## monoclinic In<sub>2</sub>CuPd<sub>8</sub> (No. 12)
r2SCAN meta-GGA results
separation of the closest pair of atoms: 2.619 Å

## Ga2NP (Cm)
HSE06 hybrid DFT results
separation of the closest pair of atoms: 1.953 Å

## Ti2VN3 (P21/m)
GGA-PBEsol results
separation of the closest pair of atoms: 2.044 Å

## MgCd3S3Se (Cm)
HSE06 hybrid DFT results
separation of the closest pair of atoms: 2.473 Å

## monoclinic Ta<sub>3</sub>Li<sub>2</sub>N<sub>5</sub> (No. 12)
r2SCAN meta-GGA results
separation of the closest pair of atoms: 2.060 Å

## YSc4N5 (C2/m)
r2SCAN meta-GGA results
separation of the closest pair of atoms: 2.202 Å

## monoclinic Ni<sub>5</sub>Pt<sub>4</sub> (No. 12)
r2SCAN meta-GGA results
separation of the closest pair of atoms: 2.547 Å

## monoclinic NiRb<sub>4</sub>O<sub>4</sub> (No. 12)
r2SCAN meta-GGA results
separation of the closest pair of atoms: 1.806 Å

## Y3Co2Sn3 (C2/m)
r2SCAN meta-GGA results
separation of the closest pair of atoms: 2.506 Å

## monoclinic Ni<sub>2</sub>VGe (No. 11)
r2SCAN meta-GGA results
separation of the closest pair of atoms: 2.317 Å

## monoclinic Mo<sub>5</sub>Sc (No. 12)
r2SCAN meta-GGA results
separation of the closest pair of atoms: 2.634 Å

## monoclinic AlScY<sub>2</sub>N<sub>4</sub> (No. 12), (010) surface, 6.5 Å thick layer
GGA-PBEsol results
separation of the closest pair of atoms: 1.849 Å

## monoclinic UBaTe<sub>4</sub> (No. 12)
GGA-PBEsol results
separation of the closest pair of atoms: 2.809 Å

## monoclinic Ga<sub>4</sub>Ag<sub>2</sub>Sc<sub>3</sub> (No. 12)
r2SCAN meta-GGA results
separation of the closest pair of atoms: 2.529 Å

## monoclinic AmI<sub>2</sub> (No. 14)
GGA-PBEsol results
separation of the closest pair of atoms: 3.179 Å

## monoclinic PbCO<sub>2</sub>Cl (No. 12)
HSE06 hybrid DFT results
separation of the closest pair of atoms: 1.248 Å